DFT results

Si-N bond breaking by H2O in the water-solvated Si(CH3)2(NH2)-NHSiH3 cluster model of SiCN, 3 further explicit waters, in pure water, direct path with no adduct; LC-ωPBE-D3(BJ)/SMD//B3LYP-D4 (remark: this method missed its lab check; the change with temperature is unreliable; a lower path may exist; ωB97M-V's Si-N barriers are far below those from measured etch rates); decadic logarithm of the Eyring–Polanyi rate per bond in s⁻¹ at 80 °C in neat water: -5.8; decadic logarithm of the Eyring–Polanyi rate per bond in s⁻¹ at 160 °C in neat water: -3.9
Si nitride Si-N scission by H2SO4 (Si(NH2)2F-NHSiH3 cluster, aqueous phase), 3 further explicit waters, etchant at 1 mol/L, its parts already together, associative path; r2SCAN-D4/SMD//B3LYP-D4 (remark: this method missed its lab check; the change with temperature is unreliable; probably overstates the barrier, as another protonated group would leave first; ωB97M-V's Si-N barriers are far below those from measured etch rates); log10 of the per-bond transition state theory rate in s⁻¹ at 80 °C with 1 M preformed etchant complex: 8.0; log10 of the per-bond transition state theory rate in s⁻¹ at 160 °C with 1 M preformed etchant complex: 9.0
Si–N bond cleavage by aqueous H2PO4⁻ in the silicon nitride cluster model Si(NH2)2F-NHSiH3, 3 further explicit waters, etchant at 1 mol/L, associative path; PBE0-D3(BJ)/SMD//B3LYP-D4 (remark: this method missed its lab check; the change with temperature is unreliable; probably overstates the barrier, as another protonated group would leave first; rough, as its top isn't a saddle; ωB97M-V's Si-N barriers are far below those from measured etch rates); common logarithm of the transition-state theory (TST) rate per bond per second in 1 molar etchant at 80 °C: 5.6; common logarithm of the transition-state theory (TST) rate per bond per second in 1 molar etchant at 160 °C: 6.8
Sn–O bond-breaking step in the wet etching of SnO2 (modeled by the Sn(OH)3-OSn(OH)3 cluster) by CH3COOH(aq), 3 further explicit waters, etchant at 1 mol/L, a path on which the metal first binds the new group; LC-ωPBE-D3(BJ)/SMD//B3LYP-D4 (remark: this method missed its lab check; the change with temperature is unreliable; the metal has fewer neighbors than in many solids, so may react far more easily than its film; the metal may hold too few waters; ωB97M-V's barriers on metals are below measured ones; forms with a further bridge, which can be much lower, were left out); common logarithm of the transition-state theory (TST) rate per bond per second in 1 molar etchant at 80 °C: 4.5
aqueous cleavage of the Si-O bond of Si(OH)3-OAl(OH)3⁻ (a cluster model of a silicate of Al) by acid hydrolysis with H3O⁺, 3 further explicit waters, etchant at 1 mol/L, associative path; LC-ωPBE-D3(BJ)/SMD//B3LYP-D4 (remark: this method missed its lab check; the change with temperature is unreliable; the metal has fewer neighbors than in many solids, so may react far more easily than its film; the metal may hold too few waters; forms with a further bridge, which can be much lower, were left out); common logarithm of the transition-state theory (TST) rate per bond per second in 1 molar etchant at 80 °C: 0.5; common logarithm of the transition-state theory (TST) rate per bond per second in 1 molar etchant at 160 °C: 1.4
cleavage of the Ga–O bond by H2SO4 in water for the Ga(OH)2(H2O)-OGa(OH)2(H2O) cluster model of Ga2O3, 3 further explicit waters, etchant at 1 mol/L, its parts already together, a path on which the metal first binds the new group; ωB97M-V/C-PCM//B3LYP-D4 (remark: this method missed its lab check; the change with temperature is unreliable; the metal has fewer neighbors than in many solids, so may react far more easily than its film; the metal may hold too few waters; ωB97M-V's barriers on metals are below measured ones; forms with a further bridge, which can be much lower, were left out); log10 of the per-bond transition state theory rate in s⁻¹ at 80 °C with 1 M preformed etchant complex: 2.8; log10 of the per-bond transition state theory rate in s⁻¹ at 160 °C with 1 M preformed etchant complex: 4.6
Si–C scission (cluster: Si(OH)3-CH3, model for: low-k SiCOH, etchant: aq. F⁻), 3 further explicit waters, etchant at 1 mol/L, associative path; DLPNO-CCSD(T)/CBS//B3LYP-D4 plus ωB97M-V/SMD solvation (remark: this method missed its lab check; the change with temperature is unreliable); common logarithm of the transition-state theory (TST) rate per bond per second in 1 molar etchant at 80 °C: -12.5
HF attack on Si(OH)3-CH2SiH3 (a cluster representing SiC or SiCO) in water leading to Si–C cleavage, 3 further explicit waters, etchant at 1 mol/L, dissociative path; r2SCAN-D4/SMD//B3LYP-D4 (remark: this method missed its lab check; the change with temperature is unreliable); common logarithm of the transition-state theory (TST) rate per bond per second in 1 molar etchant at 80 °C: -8.9
cleavage of the Si–O bond by H3PO4 in water for the Si(OH)2F-OSiH3 cluster model of SiO2, 3 further explicit waters, etchant at 1 mol/L, associative path; PBE0-D3(BJ)/SMD//B3LYP-D4 (remark: this method missed its lab check; the change with temperature is unreliable); common logarithm of the transition-state theory (TST) rate per bond per second in 1 molar etchant at 80 °C: 1.4; common logarithm of the transition-state theory (TST) rate per bond per second in 1 molar etchant at 160 °C: 1.5
Ge-H cleavage by HF2⁻(aq) in Ge(OH)3-H, 3 further explicit waters, etchant at 1 mol/L, associative path; PBE0-D3(BJ)/SMD//B3LYP-D4 (remark: this method missed its lab check; the change with temperature is unreliable; ωB97M-V's barriers for Ge and SiGe are far above those from measured etch rates); common logarithm of the transition-state theory (TST) rate per bond per second in 1 molar etchant at 80 °C: -4.8
Si-Si bond cleavage in SiH(OSiH3)(SiH3)-SiH3 (a cluster model of the native oxide on silicon) by HF2⁻ in aqueous solution, 3 further explicit waters, etchant at 1 mol/L, associative path; PBE0-D3(BJ)/SMD//B3LYP-D4 (remark: this method missed its lab check; the change with temperature is unreliable; rough, as its top isn't a saddle); common logarithm of the transition-state theory (TST) rate per bond per second in 1 molar etchant at 80 °C: -1.3
aqueous oxidation of the Si-Si bond of SiH-Si under the dimer of a nine-atom cage cut from Si(100) and capped with H (a cluster model of silicon) by peracetic acid, 3 further explicit waters, etchant at 1 mol/L, one-step oxidation; ωB97M-V/C-PCM//B3LYP-D4 (remark: this method missed its lab check; the change with temperature is unreliable); common logarithm of the transition-state theory (TST) rate per bond per second in 1 molar etchant at 80 °C: -7.7
aqueous oxidation of the Si-P bond of SiH2(OH)-PH2 (a cluster model of phosphorus-doped silicon) by H2O2, 3 further explicit waters, etchant at 1 mol/L, multistep oxidation; r2SCAN-D4/SMD//B3LYP-D4 (remark: this method missed its lab check; the change with temperature is unreliable; leaves out a competing branch in which the oxidant splits); common logarithm of the transition-state theory (TST) rate per bond per second in 1 molar etchant at 80 °C: 1.1
H3O⁺-assisted HF attack on SiH(NH2)2–NHSiH3 (molecular model of hydrogen-rich SiN_x or polysilazane) in water with cleavage of the Si–N bond, 3 further explicit waters, etchant at 1 mol/L, its parts already together, associative path; PBE0-D3(BJ)/SMD//B3LYP-D4 (remark: this method missed its lab check; the change with temperature is unreliable; probably overstates the barrier, as another protonated group would leave first; ωB97M-V's Si-N barriers are far below those from measured etch rates); log10 of the per-bond transition state theory rate in s⁻¹ at 80 °C with 1 M preformed etchant complex: 9.5
water attack facilitated by H3PO4(aq) on the SiN_x model cluster Si(NH2)3-NHSi(NH2)3 with rupture of the Si–N bond, 3 further explicit waters, etchant at 1 mol/L, associative path; PBE0-D3(BJ)/SMD//B3LYP-D4 (remark: this method missed its lab check; the change with temperature is unreliable; probably overstates the barrier, as another protonated group would leave first; ωB97M-V's Si-N barriers are far below those from measured etch rates); common logarithm of the transition-state theory (TST) rate per bond per second in 1 molar etchant at 80 °C: 6.3; common logarithm of the transition-state theory (TST) rate per bond per second in 1 molar etchant at 160 °C: 7.7
aqueous cleavage of the Si-O bond of Si-OH at a corner of the cube Si8O12, whose other corners bear H (a cluster model of SiO2) by HF2⁻, 3 further explicit waters, etchant at 1 mol/L, associative path; ωB97M-V/C-PCM//B3LYP-D4 (remark: this method missed its lab check; the change with temperature is unreliable); common logarithm of the transition-state theory (TST) rate per bond per second in 1 molar etchant at 80 °C: 2.4
the aqueous cleavage of the Al-N bond of Al(OH)2(H2O)-NHAl(OH)2(H2O) (a cluster model of AlN) by water, 3 further explicit waters, in pure water, hydrolysis; r2SCAN-D4/SMD//B3LYP-D4 (remark: this method missed its lab check; the change with temperature is unreliable; the metal has fewer neighbors than in many solids, so may react far more easily than its film; the metal may hold too few waters; ωB97M-V's barriers on metals are below measured ones; forms with a further bridge, which can be much lower, were left out); decadic logarithm of the Eyring–Polanyi rate per bond in s⁻¹ at 80 °C in neat water: 4.3; decadic logarithm of the Eyring–Polanyi rate per bond in s⁻¹ at 160 °C in neat water: 5.1
Si–Ge oxidation reaction between HO2⁻ and the SiH3–GeH3 molecular cluster model of SiGe in aqueous solution, 3 further explicit waters, etchant at 1 mol/L, multistep oxidation; DLPNO-CCSD(T)/CBS//B3LYP-D4 plus ωB97M-V/SMD solvation (remark: this method missed its lab check; the change with temperature is unreliable; ωB97M-V's barriers for Ge and SiGe are far above those from measured etch rates); common logarithm of the transition-state theory (TST) rate per bond per second in 1 molar etchant at 80 °C: 5.8
aqueous Si(NH2)3-OSiH3 + HF + H3O⁺ reaction (Si–O cleavage, silicon oxynitride cluster model), 3 further explicit waters, etchant at 1 mol/L, its parts already together, associative path; ωB97M-V/C-PCM//B3LYP-D4 (remark: this method missed its lab check; the change with temperature is unreliable; probably overstates the barrier, as another protonated group would leave first); log10 of the per-bond transition state theory rate in s⁻¹ at 80 °C with 1 M preformed etchant complex: -2.6
Ge-H bond cleavage in GeH(SiH3)2-H (SiGe cluster model) by aqueous HF2⁻, 3 further explicit waters, etchant at 1 mol/L, direct path with no adduct; DLPNO-CCSD(T)/CBS//B3LYP-D4 plus ωB97M-V/SMD solvation (remark: this method missed its lab check; the change with temperature is unreliable; ωB97M-V's barriers for Ge and SiGe are far above those from measured etch rates); common logarithm of the transition-state theory (TST) rate per bond per second in 1 molar etchant at 80 °C: -11.2
the aqueous oxidation of the Si-Si bond of Si(SiH3)2(OH)-SiH3 (a cluster model of silicon) by H2O2 with HF, 3 further explicit waters, etchant at 1 mol/L, its parts already together, one-step oxidation; r2SCAN-D4/SMD//B3LYP-D4 (remark: this method missed its lab check; the change with temperature is unreliable); log10 of the per-bond transition state theory rate in s⁻¹ at 80 °C with 1 M preformed etchant complex: 2.2
the aqueous cleavage of the Si-O bond of Si(OSiH3)2(CH3)-OSiH3 (a cluster model of a low-k organosilicate) by HF, 3 further explicit waters, etchant at 1 mol/L, associative path; PBE0-D3(BJ)/SMD//B3LYP-D4 (remark: this method missed its lab check; the change with temperature is unreliable); common logarithm of the transition-state theory (TST) rate per bond per second in 1 molar etchant at 80 °C: 0.1
Si–N bond cleavage by aqueous OH⁻ in the silicon nitride cluster model Si(NHSiH3)2(NH2)-NHSiH3, 3 further explicit waters, etchant at 1 mol/L, associative path; LC-ωPBE-D3(BJ)/SMD//B3LYP-D4 (remark: this method missed its lab check; the change with temperature is unreliable; ωB97M-V's Si-N barriers are far below those from measured etch rates); common logarithm of the transition-state theory (TST) rate per bond per second in 1 molar etchant at 80 °C: 2.1
the aqueous cleavage of the Ti-N bond of Ti(OH)3-NH2 (a cluster model of the oxidised surface of a nitride of Ti) by HF2⁻, 3 further explicit waters, etchant at 1 mol/L, a path on which the metal first binds the new group; ωB97M-V/C-PCM//B3LYP-D4 (remark: this method missed its lab check; the change with temperature is unreliable; the metal has fewer neighbors than in many solids, so may react far more easily than its film; the metal may hold too few waters; ωB97M-V's barriers on metals are below measured ones); common logarithm of the transition-state theory (TST) rate per bond per second in 1 molar etchant at 80 °C: 10.3